DFT results

DD-RSH-CAM predicts that α-CO (uniaxially strained by -2.4% along [001]) (remark: doubtful: the cells may differ in a second way, such as a distortion that only some of them made, so their differences needn't come from the stated change) has a calculated band-gap energy of 12.92 eV.
MACE-MPA-0 (machine-learned potential) predicts that cubic Laves phase TaCo2 has a G_VRH of 78.39 GPa, a VRH Young's modulus of 212.2 GPa, a C11 of 333.5 GPa, a C12 of 195.1 GPa, a C44 of 85.19 GPa and a νH of 0.353.
GGA-PBEsol gives Mg2PbSe2Te [Cmc21] a calculated lowest direct band-gap energy E_dir of 1.803 eV.
MACE-MPA-0 (machine-learned potential) predicts that Fe4MnPd2Ni [P4/mmm] has a G_VRH of 62.91 GPa, a VRH Young's modulus of 164.2 GPa, a C11 of 244.2 GPa, a C12 of 58.25 GPa, a C13 of 113.8 GPa and a C33 of 202.7 GPa.
GGA-PBEsol predicts that Hg3SSe2 [P3m1, no. 156] (uniaxially strained by +2% along [0001]) has a volume per atom of 28.0 Å3/atom.
GGA-PBEsol gives HfTi2C4 [Immm, no. 71] (keeping the HfTi2B4 lattice) a density of states within about 0.2 eV of the Fermi energy of 0.412 states/eV per atom.
HSE predicts that Ag2AlF5 [Immm, no. 71] has a calculated band-gap energy of 3.46 eV.
r²SCAN gives SrTa2O6 [P4/mmm] (-1% biaxial strain in the (001) plane) (remark: doubtful) an average electron effective mass of 0.43 m₀.